DFT results

compound & symmetry & functional & result \\
\hline
weberite Ca2Sb2O7 & - & HSE06 & static dielectric constant 17.0 \\
La32N31Se & #221 & r²SCAN & magnetic moment 0.00 μB per atom \\